First-principles data

optB88-vdW//r2SCAN+rVV10 gives the reaction Si-H* + MoCl5 → Si-Cl* + MoHCl4 on (0001) face of 4H-SiC with a single hydrogen atom on every outermost silicon (0.98 nm² supercell) (remark: not checked against measurements; on the hexagonally stacked one of this polytype's two terraces) a reaction energy (from the separated reactants to the adsorbed products) of -0.70 eV, a reaction energy (from the separated reactants to the separated products) of -0.22 eV and a desorption energy of the gaseous product of 0.48 eV.

transition-state theory on optB88-vdW//r2SCAN+rVV10 gives tetrakis(dimethylamido)molybdenum adsorbed on OH-terminated a-WO3 (4.1 OH/nm²) as a model for tungsten native oxide (1.46 nm² supercell) (remark: not checked against measurements; one patch of a glass that a learned potential made) a Arrhenius activation energy of molecular desorption (250 °C) of 2.02 eV, a log10 of the rate constant of molecular desorption in s⁻¹ (150 °C) of -3.0, a log10 of the rate constant of molecular desorption in s⁻¹ (250 °C) of 1.7, a log10 of the rate constant of molecular desorption in s⁻¹ (350 °C) of 4.8 and a log10 of the rate constant of molecular desorption in s⁻¹ (450 °C) of 7.0.

transition-state theory on rev-vdW-DF2//r2SCAN+rVV10 gives the reaction [C6H5N]H* + Mn(iPr-amd)2 → [C6H5N]Mn(iPr-amd)* + HiPr-amd (Mn(iPr-amd)2 = bis(N,N'-diisopropylacetamidinato)manganese) at a full inhibitor layer of aniline (bound by aniline → C6H6N* + ½ H2; 4.5 per nm²), less one molecule per cell, on clean (100)-oriented TiN surface (1.78 nm² supercell, gas pressure 10 Pa) (remark: not checked against measurements; a higher saddle may lie on the way; an unconfirmed saddle; the separated products may be too high; with estimated vibrations) a log10 of the net rate per site in s⁻¹, ignoring competing reactions (150 °C) of -33.4, a log10 of the net rate per site in s⁻¹, ignoring competing reactions (250 °C) of -27.9 and a log10 of the net rate per site in s⁻¹, ignoring competing reactions (350 °C) of -24.2.

transition-state theory on optB88-vdW//r2SCAN+rVV10 predicts that the reaction MoCl5 → MoCl5* (between the inhibitors) at a full inhibitor layer of FC6H4NH2 (bound by FC6H4NH2 → C6H5NF* + ½ H2; 2.7 per nm²) on clean W(110) surface (1.48 nm² supercell, gas pressure 10 Pa) (remark: not checked against measurements; each molecule is taken to wait as the bound ion; from a constrained structure, not a true saddle; the adsorbed precursor is ionized, so this holds only at about one per cell; the inhibitors move aside, over an unknown barrier; the top may be a constrained point on the way into the layer; with estimated vibrations) has a Arrhenius activation energy of the reaction from the adsorbed state (400 °C) of 2.12 eV and a log10 of the rate constant of the reaction from the adsorbed state in s⁻¹ (400 °C) of -4.1.

r2SCAN+rVV10 gives the reaction [C6H6N]* + NiCp2 → C5H5* + [C6H6N]Ni(C5H5) (NiCp2 = bis(cyclopentadienyl)nickel) at a full inhibitor layer of aniline (bound by aniline → C6H6N* + ½ H2; 5.4 per nm²) on clean Cu(111) surface (1.48 nm² supercell) (remark: not checked against measurements; a surface atom is drawn up, over an unknown barrier; from a constrained structure, not a true saddle) a transition-state energy (relative to the separated reactants) of 2.76 eV and an activation barrier (from the adsorbed state) of 3.17 eV.

transition-state theory on ωB97M-V//r2SCAN+rVV10 gives Si(NCO)4 adsorbed on a full inhibitor layer of (dimethylamino)trimethylsilane (bound by SiMe3(NMe2) + H* → SiC3H9* + C2H7N; 0.7 per nm²) on methyl-functionalized amorphous SiO2 (model of SiOCH) with 2.8 Si-CH3/nm² and 1.4 OH/nm² (1.45 nm² supercell) (remark: not checked against measurements; one patch of a glass that a learned potential made; the slab may have a lower form; with estimated vibrations) a Arrhenius activation energy of molecular desorption (250 °C) of 0.70 eV, a log10 of the rate constant of molecular desorption in s⁻¹ (150 °C) of 9.4, a log10 of the rate constant of molecular desorption in s⁻¹ (250 °C) of 11.0 and a log10 of the rate constant of molecular desorption in s⁻¹ (350 °C) of 12.1.

ωB97M-V//r2SCAN+rVV10 predicts that tetrakis(dimethylamido)hafnium adsorbed on amorphous HfO2 bearing 6.7 fluorine atoms per square nanometer (1.19 nm² supercell) (remark: not checked against measurements; one patch of a glass that a learned potential made; the slab has a lower form) has a molecular adsorption energy (negative if bound) of -3.04 eV.

transition-state theory on r2SCAN+rVV10 predicts that the reaction HfCp2Me2 → C12H15Hf* + H* (by C-H scission; HfCp2Me2 = bis(cyclopentadienyl)dimethylhafnium) at a full inhibitor layer of aniline (bound by aniline → C6H6N* + ½ H2; 1.9 per nm²), less one molecule per cell, on clean Ru(0001) surface (1.57 nm² supercell, gas pressure 10 Pa) (remark: not checked against measurements; assumes that the H is carried off; with estimated vibrations) has a log10 of the net rate per site in s⁻¹, ignoring competing reactions (150 °C) of 4.1, a log10 of the net rate per site in s⁻¹, ignoring competing reactions (250 °C) of 4.1 and a log10 of the net rate per site in s⁻¹, ignoring competing reactions (350 °C) of 4.1.

transition-state theory on r2SCAN+rVV10 gives the reaction MoCl5 → MoCl5* (between the inhibitors) at a full inhibitor layer of aniline (bound by aniline + OH* → C6H6N* + H2O; 3.6 per nm²) on model of the native oxide film on cobalt, wurtzite CoO(0001) with bridging OH at a surface density of 5.7 nm⁻² (1.40 nm² supercell, gas pressure 10 Pa) (remark: not checked against measurements; from a constrained structure, not a true saddle; its electronic state is in doubt; the adsorbed precursor is ionized, so this holds only at about one per cell; the top may be a constrained point on the way into the layer; with estimated vibrations) a log10 of the prefactor of the reaction from the adsorbed state in s⁻¹ (400 °C) of 12.1.

transition-state theory on ωB97M-V//r2SCAN+rVV10 predicts that the reaction Hf(MeCp)2Me(OMe) → Hf(MeCp)2(OMe)* + Me* (opening one of the surface's Si-N bonds; Hf(MeCp)2Me(OMe) = methoxo(methyl)bis(methylcyclopentadienyl)hafnium) on amorphous Si3N4 with F and NH surface densities of 4.3 and 4.3 nm⁻², respectively (1.16 nm² supercell, gas pressure 10 Pa) (remark: r2SCAN+rVV10 missed its lab check on sticking probabilities; its edge-sharing tetrahedra may be unusually reactive; one patch of a glass that a learned potential made; the product can fall back, so it assumes a further step that takes 1 s; the saddle may be that of another motion; the slab has a lower form; with estimated vibrations) has a log10 of the net rate per site in s⁻¹, ignoring competing reactions (150 °C) of -7.9, a log10 of the net rate per site in s⁻¹, ignoring competing reactions (250 °C) of -7.2, a log10 of the net rate per site in s⁻¹, ignoring competing reactions (350 °C) of -7.4 and a log10 of the net rate per site in s⁻¹, ignoring competing reactions (450 °C) of -8.7.

transition-state theory on optB88-vdW//r2SCAN+rVV10 gives tricarbonyl(trimethylenemethane)ruthenium adsorbed on a full inhibitor layer of acetylacetone (enol) (bound by Hacac + OH* → C5H7O2* + H2O; 2.5 per nm²) on model Ru native oxide: disordered RuO2 overlayer on Ru(0001), 3.8 OH per nm² (1.57 nm² supercell, gas pressure 10 Pa) (remark: not checked against measurements; its electronic state is in doubt; one patch of a glass that a learned potential made; with estimated vibrations) a log10 of the equilibrium fractional coverage by the intact molecule, ignoring reactions (250 °C) of -3.3.

transition-state theory on HSE06-D3(BJ)//r2SCAN+rVV10 gives tricarbonyl(2,3-dimethylbutadiene)ruthenium adsorbed on Si(100)-(2×1) surface with one NH2 and one H per dimer and all NH2 groups aligned on one side of the row (1.18 nm² supercell) (remark: not checked against measurements) a Arrhenius activation energy of molecular desorption (250 °C) of 0.57 eV, a log10 of the rate constant of molecular desorption in s⁻¹ (150 °C) of 11.0 and a log10 of the rate constant of molecular desorption in s⁻¹ (250 °C) of 12.3.